tetragonal Hf₂RuPdP₂ (P4̄m2, No. 115); PBEsol; hole effective mass (harmonic mean over directions): 0.614 m₀; G_Hill: 52.91 GPa; polycrystalline Young's modulus (Hill): 143.9 GPa; C11: 257.6 GPa; C12: 115.8 GPa
cubic Sr₃MgO (Pm3̄m, No. 221); PBEsol; volume per atom: 28.9 Å³/atom
tetragonal NaF₅ (I4₁/amd, No. 141), under an applied pressure of 5 GPa; SG4; calculated energy band gap: 1.06 eV
Mn2Fe5Ga (I4/mmm); optB88-vdW; calculated energy band gap: 0.00 eV